Simulation summary

Crystal & Symmetry & Method & Electronic density of states near the Fermi level (within about 0.4 eV) [states/eV per atom] \\
\hline
cubic iron germanide (FeGe) & Pm$\bar{3}$m, no. 221 & WC & 0.555 \\